Q: What does PBE give for O₇ScSi₂Y (C2)?
A: The ⟨d⟩ from the Y site to its 6 NNs is 2.291 Å.

Task: estimate the PBEsol result for RbMg4YAs4 (P2/m).
Answer: ⟨d⟩ from the Y site to its 6 NNs 3.039 Å

Task: estimate the PBE result for YAlO₃ (yttrium orthoaluminate) (C2/m).
Answer: ⟨d⟩ from the Y site to its 6 NNs 2.281 Å

Q: What does r2SCAN give for N₇Sc₄Y₃ (C2/m)?
A: The ⟨d⟩ from the Y site to its 6 NNs is 2.391 Å.

Q: What does PBE give for InN₄Sc₂Y (P2/m)?
A: The ⟨d⟩ from the Y site to its 6 NNs is 2.384 Å.

Task: estimate the PBE result for N₂ScY (C2/m).
Answer: ⟨d⟩ from the Y site to its 6 NNs 2.402 Å